Computed values

We ran r²SCAN on interstitial H at the metastable form of the coincidence interface of Si-terminated NiSi2(111) with N-terminated TiN(111) (0.88 nm² of interface per solute atom, surface cell ratio 7:12, relative rotation 10.9°, residual TiN strain -2.8% / -2.8%) (remark: this method missed its lab check; an idealized interface, with no sites tried inside the TiN; the clean interface may be only metastable; the fracture surfaces are metastable; the conductor would break within itself first) and found that its Rice-Wang change in work of separation per solute atom, solute on the NiSi$_{2}$ fracture surface (negative if embrittling) is -0.79 eV and its change in Griffith work of interfacial separation due to the solute, per unit area, solute on the NiSi$_{2}$ free surface after cleavage is -0.14 J/m^2.
We ran PBEsol on HSE06 geometries on Mn on Ga's site next to Sn on Ga's site in wurtzite GaN in P63mc (charge 0, spin 5/2, about C1 symmetry, nucleus: Ga with 4 N at 1.90 to 1.98 Å, 3.23 Å from the atom with the most spin, the lower in isotropic coupling's size of 2 such) and found that its e²qQ/h for ⁶⁹Ga is 15.1 MHz and its Voronoi atomic spin population ρ is 0.012 electrons.
When a Zn atom (bonded to 4 O; 2.66 Å from the defect) at interstitial H (charge -1; as a hydroxyl; nearest metals In at 2.5 Å, Zn at 2.7 Å, Zn at 2.7 Å, In at 3.6 Å and Ga at 3.6 Å) in amorphous InGaZnO4 of low density (4.75 g/cm³) is calculated with r²SCAN (remark: not checked against measurements; a learned potential made the glass; metals trap two of the electrons, and in HSE06 such forms are almost never as stable as charge +1; without the cell's charged background, about 0.2 eV higher per unit of positive charge; with the core hole its sign may differ), the initial-state Zn 1s core-level binding energy shift relative to the Zn average in the defect-free film is -0.62 eV and the Zn 1s binding energy shift in the initial-state approximation, relative to the same atom without the defect is -0.01 eV.
When the bond-breaking step CH$_{2}$NH$_{2}$* → CH$_{2}$* + NH$_{2}$* on the Al/Cu-terminated (101) slab of θ-CuAl$_{2}$ is calculated with optB88-vdW//rev-vdW-DF2 (remark: the same calculation in rev-vdW-DF2 missed its lab check), the E$_{a}$ from the adsorbed reactant is 1.31 eV.
We ran optB86b-vdW on a bilayer of SnSSe (S-Sn-Se from the bottom) on SnS2 midway between AbC AcB and AbC BaC stacking (sites lettered from the bottom, anions in capitals, strained to a common lattice) (remark: not checked against measurements; sensitive to the choice of valence shells) and found that its E − E(AbC AcB) is 18.08 meV per unit cell and its perpendicular distance between facing atomic planes of neighbouring layers is 3.062 Å.
When the reaction 1/2 I2(g) → I(surface) on bare 2×2-reconstructed Si(111) containing adatoms and rest atoms, following iodine adsorption to 10.4 × 10¹⁴ cm⁻² (A = 1.53 nm² per surface cell) is calculated with RPBE//r2SCAN+rVV10 (remark: r2SCAN+rVV10 missed its lab check on metals; a rebuilt layer, which a real surface needn't reach), the mean energy change of the reaction on going from zero to this coverage is -0.78 eV and the average ΔE of reaction over the coverage range from 7.8 per nm² to the present coverage is 0.05 eV.
We ran r²SCAN on silicon replacing zirconium paired with chlorine replacing oxygen in monoclinic ZrO$_{2}$ in P2$_{1}$/c, No. 14 (q = -1, 3-fold coordinated O site, host O–Zr bond lengths 2.05–2.16 Å) and found that its Bader effective charge of an individual O atom at a distance of 3.7 Å from the defect center is -1.35 e, its Bader effective charge of an individual O atom at a distance of 4.1 Å from the defect center is -1.35 e, its Bader effective charge of an individual Zr atom at a distance of 4.1 Å from the defect center is 2.67 e and its Bader effective charge of an individual O atom at a distance of 4.2 Å from the defect center is -1.29 e.
We ran PBE0-D3(BJ)/SMD//B3LYP-D4 with no outer waters and a literature proton hydration energy on the aqueous half-reaction [Cu(C6H6NO6)(H2O)2]⁻ + e⁻ ⇌ [Cu(C6H6NO6)(H2O)]²⁻ + H2O (ligand, in any protonation state: nitrilotriacetate) (remark: the same calculation in ωB97M-V/SMD missed its lab check; the method's mean absolute error on like measurements is 0.38 V) and found that its E° vs SHE is -0.51 V.
When an interstitial palladium atom in monoclinic WO$_{3}$ in P2$_{1}$/c, No. 14 is calculated with r2SCAN with HSE06 band edges (remark: a further charge may be stable; a lower state may be missing), the highest stable defect charge state is 4 e.
We ran r²SCAN on B on Be's site next to a vacancy of O in wurtzite BeO in P63mc (charge +1, C3v symmetry, atom: the defect's B, with 3 O as neighbours) and found that its largest eigenvalue of the on-site force-constant matrix (all other atoms held fixed) is 21.1 eV/Å², its on-site force constant along the intermediate principal axis (all other atoms fixed) is 21.0 eV/Å² and its smallest eigenvalue of the on-site force-constant matrix with all other atoms held fixed is 17.0 eV/Å².
When the dissociation step [Mn(C$_{2}$H$_{4}$NO$_{2}$)(H$_{2}$O)$_{4}$]⁺ = [Mn(C$_{2}$H$_{4}$NO$_{2}$)(OH)(H$_{2}$O)$_{3}$] + H⁺ (aqueous) (ligand, in any protonation state: glycinate) is calculated with r2SCAN-D4/SMD//B3LYP-D4 with 12 explicit outer waters (remark: the same calculation in ωB97M-V/SMD missed its lab check; the method's mean absolute error on like measurements is 2.6 log units), the pK_a at 25 °C is 7.1.
When the fcc Cu Σ13 (431)[$\bar{1}$11] symmetric tilt grain boundary containing In (solute coverage of one atom per 0.98 nm²) is calculated with r²SCAN (remark: not checked against measurements), the E$_{seg}$^FS (substitutional site in bulk Cu → most stable site on either fracture surface, negative = bound) is -1.37 eV.
We ran r²SCAN on an O atom (bonded to 1 In and 3 Zn; 2.53 Å from the defect) at an O vacancy holding two H (charge 0; as two H on metals; the missing O was bonded to 2 In and 2 Zn; nearest metals Zn at 2.1 Å, Zn at 2.1 Å, In at 2.2 Å, In at 2.8 Å and Zn at 3.2 Å) in In-Zn-O in the amorphous phase (In:Zn at. ratio 1:5) (remark: such values missed their lab check; a learned potential made the glass) and found that its ¹⁷O NMR quadrupolar coupling parameter C_Q is 2.15 MHz and its η (EFG) is 0.18.
When the reaction Hf-N + H2 → Hf-H + H-N of one molecule with one Hf-N bond in amorphous-phase Hf$_{2}$Si$_{2}$O$_{5}$N$_{2}$ (at one 2.05 Å Hf–N bond picked for a low product, with the attacked Hf bonded to 3 N and 3 O, and the leaving N to 1 Si and 2 Hf at 116° and 130° to the bond) is calculated with PBE0-D3(BJ) on r2SCAN+rVV10 geometries (remark: barely checked against measurements; a learned potential made the glass; probably about 0.2 eV too low, to judge by coupled cluster on molecules; the search is unsure in glasses with a metal; the attacked bond doesn't fully break), the energy of the activated complex relative to the free gas and the bare glass is 0.76 eV and the barrier height from the molecule's lowest-energy configuration adjacent to the bond is 0.46 eV.
We ran TASK on r2SCAN geometries on GaSb (F-43m) with Te on 6.25% of the Sb sites (1.1×10²¹ cm⁻³) (periodic array of neutral dopants, at the undoped r2SCAN+rVV10 lattice, no spin-orbit coupling) (remark: the same calculation in HSE06 missed its lab check) and found that its computed bandgap shift upon doping, measured between the host-like band edges is -0.028 eV.
When the ligand transfer F* + GeCl4 → Cl* + GeFCl3, which hands Cl to a top Si atom (originally bonded to 3 O and 1 F) on amorphous SiO2 with 4.1 F per nm² (1.45 nm² cell) is calculated with HSE06-D3(BJ)//r2SCAN+rVV10 (remark: r2SCAN+rVV10 missed its lab check on barriers; one patch of a glass that a learned potential made; the surface is metastable, as it has a lower form), the barrier height measured from the adsorbed state is 2.18 eV, the transition-state energy relative to the separated reactants is 1.51 eV, the reverse activation energy from the adsorbed products is 1.02 eV and the max_(i<j) (E$_{j}$ − E$_{i}$) along the reaction path, including desorption is 2.18 eV.
We ran HSE06 on r2SCAN geometries on a Ga atom (neighbours O at 1.82, 1.83, 1.87 and 1.92 Å; nearest metal Ga at 2.98 Å; 2.06 Å from the defect) at an O vacancy (charge +2; the missing O was bonded to 3 Ga; nearest metals Ga at 2.0 Å, Ga at 2.1 Å, Ga at 2.7 Å, Ga at 2.9 Å and Ga at 3.3 Å) in Ga-Zn-O in the amorphous phase (Ga:Zn at. ratio 5:1) (remark: such values missed their lab check; a learned potential made the glass; includes a lasting rearrangement of the glass) and found that its ⁷¹Ga quadrupolar coupling constant C_Q is 36.4 MHz and its η (EFG) is 0.25.
We ran rev-vdW-DF2 on a single In adatom on one-layer MoSe$_{2}$ (remark: the same calculation in r2SCAN+rVV10 missed its lab check on metal adatoms) and found that its adsorption energy referenced to the isolated gas-phase atom (negative if bound) is -1.168 eV.
When Zn_5 on ML 1T-HfS$_{2}$ (lowest-energy structure found, unreacted with the surface) is calculated with rev-vdW-DF2 (remark: the same calculation in r2SCAN+rVV10 missed its lab check), the binding energy per atom relative to isolated adatoms (positive = bound) is 0.34 eV, the detachment energy of one atom to an isolated adatom is 0.44 eV, the energy per atom relative to the bulk metal is 0.60 eV, the E$_{bind}$ per atom, free-atom reference (positive = stable) is 0.50 eV and the fragmentation energy into adsorbed clusters of 3 and 2 atoms is 0.77 eV.
When the reaction Al(CH3)3(g) → Al(CH3)2* + CH3* (dissociative adsorption; Al(CH3)2 goes to the Ge rest atom and CH3 to the Ge adatom) at an adatom and the nearest rest atom (bare Ge and bare Ge) on clean Ge(111) 2×2 surface with Ge adatoms (lateral cell area of 1.66 nm²) is calculated with r2SCAN+rVV10, the zero-point energy correction to the activation energy from the adsorbed state is -0.01 eV, the ZPE correction to the apparent activation barrier, measured from the separated reactants is 0.00 eV, the ZPE correction to the adsorption energy of the unreacted adsorbed state is 0.01 eV and the ZPE correction to the reaction energy, separated reactants → product is 0.04 eV.
When H2 adsorbed on Rh(211) precovered with 2.2 (MeCp) per nm² (1.78 nm² cell) is calculated with optB88-vdW//rev-vdW-DF2 (remark: the same calculation in rev-vdW-DF2 missed its lab check on clean surfaces; an adsorbed state may be short-lived; it may split as it lands; the clean surface's cell may differ in width), the change in E$_{ads}$ with respect to the pristine surface (positive = less strongly bound) is 0.17 eV.
When the reaction Si-H + H2 → Si-H + H2 of one molecule with one Si-H bond in hydrogenated amorphous silicon carbon nitride (SiCN:H) with 21 at.% H (model composition Si$_{46}$N$_{32}$C$_{26}$H$_{28}$) (lowest value found among bonds of this type) is calculated with PBE0-D3(BJ) on r2SCAN+rVV10 geometries (remark: barely checked against measurements; the glass is a bond-switching model; this glass's gap and easiest reactions may be those of defects; probably about 0.2 eV too low, to judge by coupled cluster on molecules), the energy of the activated complex relative to the free gas and the bare glass is 2.11 eV.
When an O atom (bonded to 4 Zn; 3.45 Å from the defect) at interstitial H (charge -1; as H on metal; nearest metals Ga at 1.6 Å, Zn at 2.9 Å, Zn at 3.1 Å, Ga at 3.2 Å and Zn at 3.4 Å) in Ga-Zn-O in the amorphous phase (Ga:Zn at. ratio 1:2) is calculated with r²SCAN (remark: not checked against measurements; a learned potential made the glass; usually not the lowest form at this charge; without the cell's charged background, about 0.2 eV higher per unit of positive charge; with the core hole its sign may differ), the initial-state O 1s core-level binding energy shift relative to the O average in the defect-free film is -0.02 eV and the O 1s binding energy shift in the initial-state approximation, relative to the same atom without the defect is 0.01 eV.
When a metal-ferroelectric-metal stack of (111)-oriented Pca2_1 Hf$_{0.5}$Zr$_{0.5}$O$_{2}$ and Rh(111) electrodes at zero bias (6 cation planes thick, ordered alloy, fcc Rh strained to fit the film, abrupt single-domain model, polarization counted from cubic fluorite, with 1/2 N added for each outermost cation at its top interface) is calculated with PBEsol with a finer k-mesh on r2SCAN+rVV10 geometries (remark: not checked against measurements), the up-polarity energy with respect to down polarity is -0.22 J/m^2.
We ran B3LYP-D4/C-PCM on the third transition state in the aqueous cleavage of the Sn-O bond of Sn(OH)2F-OSn(OH)3 (a cluster model of SnO2) by HF2⁻ (3 further explicit waters, etchant at 1 mol/L, a path on which the metal first binds the new group; at this point: Sn-O forms and Sn-O breaks) and found that its r(Sn–O_leaving) is 2.525 Å, its imaginary frequency magnitude is 65 cm^-1, its tin–oxygen separation along the forming bond is 2.513 Å and its ∠(forming bond, bond to LG) is 61 degrees.
When an O atom (bonded to C; O-C 1.15 Å) of intact adsorbed Cr(CO)6 on hydroxylated monoclinic HfO2(-111), with 2.3 terminal OH and 2.3 bridging OH per nm² (coverage 0.76 per nm²) is calculated with r2SCAN ΔSCF on r2SCAN+rVV10 geometries (remark: not checked against measurements; a bond of the surface opens), the O 1s binding energy minus that of O bonded to C in gaseous Cr(CO)$_{6}$ is -1.88 eV, the initial-state contribution to the oxygen 1s chemical shift from oxygen bonded to carbon in Cr(CO)$_{6}$ vapour is -0.82 eV and the final-state contribution to the O 1s core-level shift relative to O bonded to C in gas-phase Cr(CO)$_{6}$ is -1.06 eV.
We ran r2SCAN+rVV10 on the ligand transfer O* + SOCl2 → O-SOCl* + Cl*, which hands Cl to a top Ni atom (originally bonded to 5 O) on unpassivated NiO(100) surface (A = 1.38 nm² per surface cell) (remark: not checked against measurements; a higher saddle may lie on the way; the saddle covers only a later part of the step; the saddle covers only part of the step; the saddle may be that of another motion) and found that its reverse activation energy is 0.11 eV.
When an As• defect bonded to one each of Al, Ga and In near the Al$_{2}$O$_{3}$/In$_{0.5}$Ga$_{0.5}$As(001) (As-terminated) interface (1.1 Å into the In0.5Ga0.5As from interface 1, the upper As-terminated (001) face of In0.5Ga0.5As against Al2O3, total charge 0, reaction: As-H + H′2 → As-H′ + HH′) is calculated with RPBE (remark: one path at one site in one model; an end point may not be fully relaxed; the path dips below its end; not checked against measurements), the reaction energy is 0.00 eV.
When a C atom (bonded to 3 H and N; C-N 1.46 Å; one of 4 alike) of intact adsorbed Hf(NMe2)4 on hydroxylated wurtzite ZnO(0001), with 5.6 bridging OH per nm² (coverage 0.92 per nm²) is calculated with HSE06 ΔSCF on r2SCAN+rVV10 geometries (remark: its lab check passed, but had no case like this; the slab has an unscreened polarization field; the slab's own field lowers the top's lines by roughly 0.2 eV against the substrate's; a bond of the surface opens), the C 1s core-level binding energy (CLBE, from the surface's pre-adsorption vacuum level, aligned to one measured peak) is 288.55 eV.
We ran PBEsol ΔSCF on r2SCAN+rVV10 geometries on a C atom (in C2H5; bonded to 3 H and C) of reacted ZnEt2 (split into C2H5ClZn (with Cl from the slab, on Cl) and C2H5 (on Ge)) on dimerized (100) surface of Si$_{0.5}$Ge$_{0.5}$ with (2×1) periodicity and one chlorine atom adsorbed on each dimer atom (adsorbed at a surface density of 0.82 × 10¹⁴ per cm²) (remark: not checked against measurements; one random arrangement of the alloy; other products may be lower) and found that its C 1s binding energy shift vs. C bonded to 3 H and C in gas-phase DEZ is -0.68 eV.
We ran RPBE on rescaled r2SCAN geometries (VASP) on Sc on Al's site at the coherent twin boundary on (111) in Al3Sc in Pm-3m (a mirror twin, relative to its site in the bulk) (remark: not checked against measurements) and found that its site energy at 0.0 Å from the fault center with 8 Al and 4 Sc neighbors is 0.047 eV and its site energy at 2.3 Å from the fault center with 8 Al and 4 Sc neighbors is -0.059 eV.
When a Zn atom (bonded to 4 O; 3.48 Å from the defect) at an O vacancy (charge +2; the missing O was bonded to 3 In; nearest metals In at 2.3 Å, In at 2.4 Å, In at 2.5 Å, Zn at 3.2 Å and In at 3.4 Å) in amorphous In-Ga-Zn-O (In:Ga:Zn = 2:1:2) is calculated with HSE06 on r2SCAN geometries (remark: such values missed their lab check; a learned potential made the glass; includes a lasting rearrangement of the glass), the ⁶⁷Zn quadrupole coupling C_Q (eQV_zz/h) is -19.6 MHz.